Calculated properties

| compound | space group | case | method | remark | QTAIM atomic charge [e] | shorter of the 2 distinct P–Mo nearest-neighbour distances [angstrom] | distance from phosphorus to the closest molybdenum atom (greater of 2 distinct values) [angstrom] |
|---|---|---|---|---|---|---|---|
| MoP | P-6m2, no. 187 | (11-20)-oriented surface, WC-type structure, 16.2 Å slab, cut between atomic planes 1.62 Å apart, with Mo and P outermost on both sides, reconstructed in a cell of 3.18 × 11.21 Å, on one of the slab's two faces, for the outermost P atom | r²SCAN | r2SCAN probably overstates the clean faces' magnetism; may depend on the slab's thickness | -0.69 | 2.423 | 2.427 |